Calculated properties

compound, space group, case, functional, remark, result
"OH/H-terminated Si(100)-(2×1) (one of each per dimer, all OH on the same side of the dimer row)", -, "C atom (in a molecule with no bond to the surface; bonded to H, C and N; C-C 1.37 Å, C-N 1.37 Å) of intact adsorbed imidazole, coverage 0.85 per nm²", r²SCAN+rVV10, "the surface is metastable, as it has a lower form", internuclear distance of the carbon-hydrogen bond 1.08 Å; vertical distance above the highest heavy atom of the adsorbate-free surface 2.7 Å
MgO, -, "Mg vacancy neighboring Ti substituting for Mg, charge +2, spin 1, about C2v symmetry, nucleus: Mg with 6 O at 2.00 to 2.24 Å, 2.24 Å from the atom with the most spin, mean of 2 alike", DD-PBE0 on HSE06 geometries, "HSE06, which gave the structure, may spread the hole too far", e²qQ/h for ²⁵Mg 6.51 MHz; integrated spin magnetization in the atom's Voronoi volume 0.009 electrons
reaction CH3OH* → CH3* + OH* on Ru(0001) precovered with 1.3 cod per nm², -, "1.59 nm² cell, cod: 1,5-cyclooctadiene", harmonic transition-state theory on rev-vdW-DF2, this method missed its lab check on clean surfaces' barriers, "log10 k_fwd (s⁻¹) at 200 °C -1.9; log10 k_fwd (s⁻¹) at 300 °C 0.9; log10 k_fwd (s⁻¹) at 400 °C 2.8; log10 of the reverse rate constant in s⁻¹ at 300 °C, per site at unit coverages -5.9; log₁₀ of the reaction probability per gas-surface collision at 300 °C, without blocking by the layer -10.2"
a-SiO2 surface at a coverage of 4.1 OH/nm², -, "band of the O-C stretch of CH3 bonded to O (3 modes per cell) at the reacting site after the step O-H* + Si(nPr)(OMe)3 → O-Si(nPr)(OMe)2* + MeOH, 1.5 nm² cell", r²SCAN+rVV10, "one small patch, and a learned potential made the glass; the product may have lower forms", average length of the stretching bonds 1.437 Å; Cartesian harmonic force constant k coupling the two atoms along their bond 19.5 eV/Å²; relative weight of the specified vibration in the band 35 %
cubic Pt, Fm-3m, "loosely packed step along the [11-2] direction on the (111) facet, unreconstructed, one layer high", r²SCAN+rVV10 on rescaled PBEsol geometries, "this method missed its lab check; run without spin, though a magnetic state lies lower", ratio of this step's formation energy per length to that of the close-packed B-type step with a triangular microfacet 1.51; isolated-step energy per unit length (extrapolated from terrace widths of 5.5 to 13.8 Å) 128.2 meV/Å
bixbyite In2O3, Ia-3, "F at an interstitial site neighboring Zr substituting for In, charge +1, spin 1/2, on the In site with 6 O at a mean 2.19 Å, about C1 symmetry, nucleus: In with 6 O at 2.09 to 2.23 Å, 2.13 Å from the atom with the most spin", PBEsol on HSE06 geometries, "a lower, rearranged state exists; the isotropic part lacks core polarization", isotropic hyperfine coupling constant a_iso for ¹¹⁵In -95.9 MHz; anisotropic ¹¹⁵In hyperfine interaction constant b (A∥ = a + 2b) -1.88 MHz
amorphous In-Ga-Zn oxide (In:Ga:Zn = 1:1:2), -, "O atom (bonded to 2 In, 1 Ga and 1 Zn; 3.59 Å from the defect) at interstitial H (charge -1; as a hydroxyl; nearest metals Zn at 2.5 Å, Zn at 2.6 Å, Zn at 2.6 Å, Zn at 2.6 Å and In at 2.7 Å)", DFT (r2SCAN), "not checked against measurements; a learned potential made the glass; it may ionize in a larger cell; metals trap two of the electrons, and in HSE06 such forms are almost never as stable as charge +1; includes a lasting rearrangement of the glass; without the cell's charged background, about 0.2 eV higher per unit of positive charge; with the core hole its sign may differ", "O 1s binding energy shift in the initial-state approximation, relative to the O mean in the pristine film -0.17 eV; O 1s binding energy shift in the initial-state approximation, relative to the same atom without the defect 0.09 eV"
cubic InP, F-43m, "substitutional Bi on the P site at the P-core 30° Shockley partial, Burgers vector 1/6⟨112⟩, line along ⟨110⟩, glide plane (111), core structure: glide set, with its core atoms paired along the line, one defect per 16.7 Å of line", HSE06 on r²SCAN geometries, not checked against measurements, "most stable charge state at the dislocation core with the Fermi level at mid-gap 0.00 e; lowest-formation-energy charge state in the bulk crystal, EF at midgap 0.00 e; 0/-2 charge-state transition energy at the dislocation core, referenced to the bulk valence band edge 1.25 eV"
non-crystalline Zr2Al2O7, -, "one Ne atom, at one cell's bottleneck, in a ring of 4 Al, 2 Zr and 6 O atoms, centred 1.69 Å from the nearest atom of the undisturbed glass, closest contact Ne to O 2.23 Å", PBE0-D3(BJ) on r²SCAN+rVV10 geometries, not checked against measurements; a learned potential made the glass; bonds of the glass change, "permeation barrier (highest point on the lowest-barrier path through the glass, relative to the free gas) 2.53 eV; bottleneck energy of the easiest diffusion path through the glass, relative to the most stable site 1.69 eV"
amorphous GaZnO_x (Ga/Zn = 5/1), -, "O atom (bonded to 3 Ga; 2.76 Å from the defect) at an O vacancy holding one H (charge -1; as H on metal; the missing O was bonded to 3 Ga and 1 Zn; nearest metals Ga at 1.6 Å, Ga at 1.7 Å, Ga at 2.3 Å, Zn at 2.6 Å and Ga at 3.4 Å)", DFT (r2SCAN), such values missed their lab check; a learned potential made the glass; metals trap two of the electrons, oxygen-17 quadrupolar coupling C_Q 6.00 MHz; ηQ 0.15
TaSi2, P6222, interstitial Re, DFT (r2SCAN), not checked against measurements, "dissolution energy of Re, referenced to bulk Re 4.28 eV"
amorphous InZnO_x (In/Zn = 1/3), -, "O atom (bonded to 2 In and 2 Zn; 4.00 Å from the defect) at interstitial H (charge -1; as H on metal; nearest metals Zn at 1.6 Å, In at 1.9 Å, Zn at 2.7 Å, Zn at 3.0 Å and Zn at 3.1 Å)", LAK on r²SCAN geometries, such values missed their lab check; a learned potential made the glass; usually not the lowest form at this charge, oxygen-17 quadrupolar coupling C_Q 3.38 MHz